Simulation summary

Compound & Space group & System & Method & Remark & Result \\
\hline
GaN(10-10), clean surface & - & band of the torsion of CH3 bonded to Si (one mode per cell) at the reacting site after the step SiMe3(NMe2) → SiMe3* + NMe2*, cell area 1.0 nm² & rev-vdW-DF2 & not checked against measurements; the product may have lower forms & absolute IR intensity A per cell (E-field perpendicular to the surface) 0.0 km/mol \\
the gas-phase dissociation ScCp2Br⁻ → ScCpBr + Cp⁻ & - & - & ωB97M-V//ωB97X-D3(BJ) & not checked against measurements & 0 K dissociation energy 3.11 eV \\
hexagonal BN & - & V$_\text{B}$–C$_\text{B}$, at the measured lattice, charge 0, spin 1, about Cs symmetry, nucleus: N with 3 B at 1.44 to 1.46 Å, 2.39 Å from the atom with the most spin & hybrid DFT (HSE06) & not fully relaxed; the sign means little, as η is near 1 & C$_{Q}$(¹⁴N) 0.34 MHz; nuclear quadrupole coupling asymmetry η 0.93 \\
the aqueous cleavage of the Si-O bond of Si(OH)F2-OH by H2F3⁻ & - & 3 further explicit waters, etchant at 1 mol/L, associative path & ωB97M-V/C-PCM//B3LYP-D4 & this method missed its lab check & relative Gibbs energy of the post-reaction complex (25 °C, separated reactants as zero) -51.5 kJ/mol \\
amorphous mixed oxide of indium, gallium and zinc in the atomic proportions 4:1:1 & - & Ga atom (bonded to 4 O; 3.93 Å from the defect) at an O vacancy (charge +2; the missing O was bonded to 4 In; nearest metals In at 2.2 Å, In at 2.4 Å, In at 2.5 Å, In at 2.7 Å and In at 3.6 Å) & DFT (r2SCAN) & not checked against measurements; a learned potential made the glass; without the cell's charged background, about 0.2 eV higher per unit of positive charge; with the core hole its sign may differ & Ga 1s binding energy shift in the initial-state approximation, relative to the Ga mean in the pristine film -0.02 eV; initial-state Ga 1s core-level binding energy shift relative to the same atom in the defect-free structure -0.05 eV \\
[La(C$_{2}$H$_{3}$O$_{2}$)$_{2}$(H$_{2}$O)$_{5}$]⁺(aq) & - & capped square antiprismatic, singlet, ligand bound by 4 carboxyl O; ligand, in any protonation state: acetate & ωB97M-V/SMD//B3LYP-D4 with 12 explicit outer waters & - & total IAO charge on the outer water molecules 0.20 e \\
Pb$_{2}$ZrTiO$_{6}$ & R3m, No. 160 & Au$_\text{i}$ & DD-RSH-CAM & a lower state may be missing; spin-orbit coupling matters here, and is left out; less sure for a partly filled d or f shell; this method missed its lab check & trap level E$_{t}$ − E$_{v}$ (3+/+) 1.94 eV; trap depth E$_{c}$ − E$_{t}$ (3+/+) 2.48 eV; trap level E$_{t}$ − E$_{v}$ (+/-) 3.15 eV; trap depth E$_{c}$ − E$_{t}$ (+/-) 1.26 eV \\
t-HfO$_{2}$:Ba (P42/nmc) with 6.25% Ba on the cation sublattice and 3.12% charge-compensating V_O on the O sublattice & - & 0% biaxial strain relative to the polar phase's (111) plane, lowest-energy orientation for this phase, one Hf$_{30}$Ba$_{2}$O$_{62}$ SQS cell & r²SCAN+rVV10 & this method missed its lab check; the tetragonal cell is distorted, and is tetragonal only on average & energy difference from the polar Pca2_1 film, E − E$_{film}$(Pca2_1) 8.4 meV per formula unit \\
a-SiO$_{2}$ surface at a coverage of 4.1 OH/nm² & - & band of the O-H stretch of OH bonded to Si (2 modes per cell) at the reacting site after the step O-H* + O-Ru(C5H5)* → (O)2Ru* + CpH (earlier: RuCp2 binds at O-H and loses Cp as CpH), cell area 1.5 nm² & DFT (PBEsol) & such values missed their lab check in r2SCAN+rVV10; one small patch, and a learned potential made the glass; the product may have lower forms & intensity-weighted average harmonic wavenumber 3742 cm^-1 \\
HfSiO$_{4}$ & I4$_{1}$/amd, No. 141 & V$_\text{Si}$–P$_\text{Si}$, charge 0, spin 1/2, about C1 symmetry, nucleus: O with 1 Si at 1.63 Å and 2 Hf at 2.13 to 2.23 Å, 2.66 Å from the atom with the most spin & PBEsol on HSE06 geometries & - & ¹⁷O isotropic hyperfine coupling constant -7.17 MHz; ¹⁷O dipolar hyperfine coupling T (A∥ = a$_{iso}$ + 2T) -4.02 MHz; net spin within the atom's Voronoi cell 0.023 electrons \\
baddeleyite (ZrO$_{2}$) & - & Os$_\text{Zr}$, charge -1, spin 1/2, about C1 symmetry, nucleus: Zr with 7 O at 2.06 to 2.26 Å, 3.19 Å from the atom with the most spin & r²SCAN on HSE06 geometries & - & net spin within the atom's Voronoi cell 0.000 electrons \\
perovskite-phase PbTiO$_{3}$ with Zr occupying 2 of the Ti sites in 8 formula units & - & single SQS cell, stress σ = 0, SG P4mm, pseudocubic setting with a ≤ b ≤ c & PBEsol on r²SCAN+rVV10 geometries & this method missed its lab check; functionals give different forms of the perovskite cell & a-axis high-frequency permittivity ε$_{∞}$ 6.89; ε^∞_bb 6.89; c-axis electronic dielectric constant 6.44 \\
the reaction MoH2Cp2(g) + 4 Si2Cl6(g) → MoSi2(s) + 6 SiCl4(g) + 14/3 C2H2(g) + 2/3 CH4(g) & - & - & r²SCAN+rVV10//rev-vdW-DF2 & this method missed its lab check, putting depositions too far uphill & electronic contribution to the reaction energy 7.63 eV; reaction free energy at 200 °C with each gas at 1 bar 2.77 eV; reaction free energy at 300 °C with each gas at 1 bar 1.85 eV; reaction free energy at 400 °C with each gas at 1 bar 0.93 eV \\
gaseous NH2Br & - & name: bromoamine & binary-encounter-Bethe (BEB) theory on G0W0 levels//ωB97X-D3(BJ) & this method missed its lab check & maximum total electron-impact ionization cross section 7.01 Å² \\
Pd_2 cluster on the clean ZrN(100) surface & - & most stable cluster geometry obtained, surface reaction not included & r²SCAN+rVV10 & this method missed its lab check & energy gain per atom on clustering of isolated adatoms (positive if clustering is favorable) 0.25 eV; dissociation energy for loss of one atom as an isolated adatom 0.50 eV; average binding energy per atom of the supported cluster, free-atom reference (positive = bound) 3.72 eV \\
bare C54-TiSi2(001) & - & S atom (bonded to 2 Si and Ti of the surface) of reacted SOCl2 (split into S (on Si and Ti), O (on Si and Ti) and 2 × Cl (on Ti)), coverage 0.64 per nm² & r²SCAN on r²SCAN+rVV10 geometries & the thin slab distorts; the surface is metastable, as it has a lower form; other products may be lower & Q$_{Bader}$ of S (ground state) -1.27 e; Bader charge of S with the core hole (hole charge included) -0.88 e; Bader electron gain ΔN of the adsorbate in response to core ionization (overestimates the transferred charge) 0.63 \\